Within GGA-PBEsol, a neutral missing potassium atom in Cs5KBi2 (P-6m2, no. 187) (32-atom simulation cell, with respect to the elemental phases) is found to have an energy of formation of 1.1 eV.
Within GGA-PBEsol, a neutral manganese antisite on the tantalum site in Ta3Mn (Pm-3n, no. 223) (32-atom simulation cell, Mn-rich chemical potentials) is found to have an energy of formation of 0.1 eV.